First-principles data

crystal  case  method  largest angle subtended at Ta by Cl and O [degrees]
gaseous TaCl4(OPh)⁻  doublet, anion of: tetrachloro(phenoxo)tantalum  ωB97X-D3(BJ)  122